DFT results

According to r2SCAN + a wind-force scattering model, the migration of a lattice Si atom into a neighboring V_Si site in HfSi2 (space group Cmcm, orthorhombic) (2.58 Å hop between symmetry-equivalent Si sites (Wyckoff 4c, shortest bond Si–Si 2.58 Å), jump vector (-0.5, 0, -0.5) in fractional coordinates) (remark: this method missed its lab check; its sign is often wrong in transition metals) has an electron-wind coefficient K, the wind's effective charge times the resistivity (negative if pushed along the electron flow) (current along the jump) of -147 μΩ cm, an electron-wind coefficient K, the wind's effective charge times the resistivity (negative if pushed along the electron flow) (current along a) of -147 μΩ cm and an electron-wind coefficient K, the wind's effective charge times the resistivity (negative if pushed along the electron flow) (current along c) of -148 μΩ cm.

According to B2GP-PLYP-D3(BJ)//ωB97X-D3(BJ), the gas-phase dissociative ionization e⁻ + GaMe2 → GaMe⁺ + CH3 + 2 e⁻ (remark: not checked against measurements) has a thermochemical threshold energy at 0 K of 9.14 eV.

At the RPBE//PBE0-D3(BJ) level, the gas-phase reaction ZrCl3 → ZrCl2 + Cl (remark: not checked against measurements; a ground state's spin is unsure) shows a reaction enthalpy at 298 K of 491.5 kJ/mol.

At the r2SCAN on HSE06 geometries level, tin at the indium position neighboring an indium-site vacancy (SnIn–VIn) in bixbyite In2O3 (space group Ia-3, cubic) (charge -1, spin 1/2, on the In site with 6 O at a mean 2.18 Å and the In site with 6 O at a mean 2.19 Å, about C1 symmetry, nucleus: O with 3 In at 2.20 to 2.28 Å, with the most spin) (remark: this charge is never the stable one) shows a quadrupole coupling eQVzz/h of ¹⁷O of -11.8 MHz and a net spin on the atom (in its Voronoi cell) of 0.754 electrons.

At the HSE06-D3(BJ)//r2SCAN+rVV10 level, the reaction Al* + F* + Hacnac(g) → Al(acnac)* + HF(g) (acnac = 4-iminopent-2-en-2-olate) at a top Al atom (originally bonded to 3 O and 3 F) on fluorinated α-Al2O3(0001) with 15.3×10¹⁴ F/cm² (1.37 nm² supercell) (remark: not checked against measurements) shows a reaction energy of the ligand's uptake of 1.49 eV.

At the PBE0-D3(BJ)/SMD//B3LYP-D4 level, the aqueous cleavage of the Ge-H bond of Ge(SiH3)2F-H (a cluster model of SiGe) by water (3 further explicit waters, in pure water, associative path) (remark: this method missed its lab check) shows a Gibbs energy of the reactant complex relative to the separated reactants (25 °C) of 17.9 kJ/mol, a Gibbs energy of the intermediate relative to the separated reactants (adduct, 25 °C) of 19.1 kJ/mol, a Gibbs energy of the second transition state relative to the separated reactants (Ge-H breaks and 4 H transfers, 25 °C) of 121.9 kJ/mol and a Gibbs energy of the product complex relative to the separated reactants (25 °C) of 8.0 kJ/mol.

At the PBEsol level, an interstitial F solute at the [1-10] Σ9 (221) symmetric tilt grain boundary in CsCl-type RuAl (1 solute atom per 0.80 nm²) (remark: not checked against measurements) shows a Rice-Wang change in the work of separation per solute atom (negative if embrittling) (solute left where the cleavage finds it) of -2.31 eV.

At the PBE0-D3(BJ)/SMD//B3LYP-D4 with no outer waters and a literature proton hydration energy level, the acid dissociation C4H8NO4⁺ ⇌ C4H7NO4 + H⁺ in water (ligand, in any protonation state: L-aspartate) (remark: the same calculation in ωB97M-V/SMD missed its lab check; the method's mean absolute error on like measurements is 3.8 log units) shows a pKa at 25 °C of 0.3.

According to RPBE on rescaled rev-vdW-DF2 geometries, substitutional S on one Si site 0.4 Å below the Si-terminated TaSi2(10-12) surface (remark: the same calculation in rev-vdW-DF2 missed its lab check on pure metals) has a substitution energy (S taken from gaseous H2S minus H2, Si returned to solid Si) of -0.75 eV and a segregation energy (from the like site 4.2 Å deep, negative if this site is favored) of -1.99 eV.

At the B2GP-PLYP-D3(BJ)//ωB97X-D3(BJ) level, the gas-phase dissociative electron attachment e⁻ + InMe3(PH3) → InMe3⁻ + PH3 (remark: not checked against measurements) shows a thermochemical threshold energy at 0 K of 0.16 eV.

According to r²SCAN, a suspended (10-10)-oriented film, 1.26 nm in thickness, of WC (space group P-6m2, hexagonal) (10 atomic layers thick, inequivalent surfaces, C termination on top) (remark: magnetic here, unlike the bulk, perhaps spuriously; functionals differ widely on its moments; another spin state competes) has a density of states at the Fermi level of 0.284 states/(eV atom).

According to HSE06, wurtzite Al0.67Sc0.33N with La on 2.08% of the cation sites (stress-free, one quasi-random Al31Sc16LaN48 cell) (remark: the same calculation in r2SCAN+rVV10 missed its lab check) has an electromechanical coupling kt² of 21.0 %.